Formula; System; Method; Remark; Result
dried amorphous SiO2 with 1.4 × 10¹⁴ free OH/cm² and strained, exposed surface Si; "reaction [C6H6N]* + Ru(tmm)(CO)3 → [C6H6N]Ru(tmm)(CO)2* + CO (Ru(tmm)(CO)3 = tricarbonyl(trimethylenemethane)ruthenium) at a full inhibitor layer of aniline (bound by aniline → C6H6N* + H*; 1.4 per nm²), 1.45 nm² cell, gas at 10 Pa"; transition-state theory on r2SCAN+rVV10; "not checked against measurements; an unconfirmed saddle; one patch of a glass that a learned potential made; the slab has a lower form; with estimated vibrations"; "base-10 logarithm of the Arrhenius A factor for reaction from the adsorbed precursor state in s⁻¹ at 250 °C 12.4; decadic logarithm of the rate coefficient in s⁻¹ for reaction out of the adsorbed state at 250 °C -5.2"
bare Mo(110); "reaction [C4H9S]* + MoCp2H2 → H* + [C4H9S]MoH(C5H5)2 (MoCp2H2 = bis(cyclopentadienyl)dihydridomolybdenum) at a full inhibitor layer of butanethiol (bound by BuSH → C4H9S* + ½ H2; 5.9 per nm²), 1.54 nm² cell, gas at 10 Pa"; transition-state theory on r2SCAN+rVV10; "not checked against measurements; a higher saddle may lie on the way; from a constrained structure, not a true saddle; other bonds change too; the top may be a constrained point on the way into the layer; with estimated vibrations"; "base-10 logarithm of the Arrhenius A factor for reaction from the adsorbed precursor state in s⁻¹ at 250 °C 11.9; decadic logarithm of the rate coefficient in s⁻¹ for reaction out of the adsorbed state at 250 °C -36.4"
amorphous Si3N4 with 4.3 NH2 and 4.3 NH per nm², carrying the product of Mo(C6H6)2 → Mo(C6H6)* + C6H6; reaction Mo(C6H6)* + H2 → Mo(H2)* + C6H6 (with the co-reactant's H-H bond parted), 1.16 nm² cell, gas at 10 Pa; transition-state theory on r2SCAN+rVV10; "not checked against measurements; a higher saddle may lie on the way; a lower path may exist; a structure isn't fully relaxed; includes a rearrangement of the surface; its edge-sharing tetrahedra may be unusually reactive; its electronic state is in doubt; one patch of a glass that a learned potential made; the adsorbed molecule has a nearly broken bond; the precursor's own reaction is doubtful; the products lie above the transition state; the saddle may be that of another motion; the slab has a lower form; with estimated vibrations"; "base-10 logarithm of the Arrhenius A factor for reaction from the adsorbed precursor state in s⁻¹ at 250 °C 12.7; decadic logarithm of the rate coefficient in s⁻¹ for reaction out of the adsorbed state at 250 °C -7.4"
bare W(110) surface; "reaction Mo(NMe2)4 → Mo(NMe2)3* + NMe2* (Mo(NMe2)4 = tetrakis(dimethylamido)molybdenum) at a full inhibitor layer of acetic acid (bound by AcOH → C2H3O2* + ½ H2; 7.4 per nm²), 1.48 nm² cell, gas at 10 Pa"; transition-state theory on r2SCAN+rVV10; "not checked against measurements; from a constrained structure, not a true saddle; the inhibitors move aside, over an unknown barrier; with estimated vibrations"; "base-10 logarithm of the Arrhenius A factor for reaction from the adsorbed precursor state in s⁻¹ at 250 °C 8.6; decadic logarithm of the rate coefficient in s⁻¹ for reaction out of the adsorbed state at 250 °C -65.3"
bare Ru(0001); "reaction Hf(NEtMe)4 → Hf(NEtMe)3* + NEtMe* (Hf(NEtMe)4 = tetrakis(ethylmethylamido)hafnium) at a full inhibitor layer of butanethiol (bound by BuSH → C4H9S* + ½ H2; 5.7 per nm²), less one molecule per cell,, 1.57 nm² cell, gas at 10 Pa"; transition-state theory on r2SCAN+rVV10; "not checked against measurements; from a constrained structure, not a true saddle; with estimated vibrations"; "base-10 logarithm of the Arrhenius A factor for reaction from the adsorbed precursor state in s⁻¹ at 250 °C 9.7; decadic logarithm of the rate coefficient in s⁻¹ for reaction out of the adsorbed state at 250 °C -40.2"
a-HfO2 slab with 6.7 surface OH per nm²; "reaction O-H* + HfCp(NMe2)3 → O-Hf(C5H5)(NMe2)2* + HNMe2 (HfCp(NMe2)3 = (cyclopentadienyl)tris(dimethylamido)hafnium) at a full inhibitor layer of trimethoxy(propyl)silane (bound by Si(nPr)(OMe)3 + H* → SiC5H13O2* + CH4O; 2.5 per nm²), 1.19 nm² cell, gas at 10 Pa"; transition-state theory on r2SCAN+rVV10; "not checked against measurements; from a constrained structure, not a true saddle; one patch of a glass that a learned potential made; with estimated vibrations"; "base-10 logarithm of the Arrhenius A factor for reaction from the adsorbed precursor state in s⁻¹ at 250 °C 8.1; decadic logarithm of the rate coefficient in s⁻¹ for reaction out of the adsorbed state at 250 °C -30.6"
TiN(111) terminated by a full O overlayer where the next N plane would sit, with one H per three O; "reaction O-H* + Ru(tmm)(CO)3 → O-Ru(CO)3(tmm·H)* (Ru(tmm)(CO)3 = tricarbonyl(trimethylenemethane)ruthenium) at a full inhibitor layer of trimethoxy(propyl)silane (bound by Si(nPr)(OMe)3 + H* → SiC5H13O2* + CH4O; 1.8 per nm²), 1.62 nm² cell, gas at 10 Pa"; transition-state theory on r2SCAN+rVV10; "not checked against measurements; from a constrained structure, not a true saddle; with estimated vibrations"; "base-10 logarithm of the Arrhenius A factor for reaction from the adsorbed precursor state in s⁻¹ at 250 °C 13.3; decadic logarithm of the rate coefficient in s⁻¹ for reaction out of the adsorbed state at 250 °C -2.9"
a-Al2O3 slab with 7.2 surface OH per nm²; "reaction [C2H3O2]* + MoOF4 → F* + [C2H3O2]MoOF3* at a full inhibitor layer of acetic acid (bound by AcOH + OH* → C2H3O2* + H2O; 5.4 per nm²), less one molecule per cell,, 1.11 nm² cell, gas at 10 Pa"; transition-state theory on r2SCAN+rVV10; "not checked against measurements; an unconfirmed saddle; one patch of a glass that a learned potential made; the reference layer relaxed to a lower form; the slab has a lower form; with estimated vibrations"; "base-10 logarithm of the Arrhenius A factor for reaction from the adsorbed precursor state in s⁻¹ at 400 °C 13.2; decadic logarithm of the rate coefficient in s⁻¹ for reaction out of the adsorbed state at 400 °C 6.9"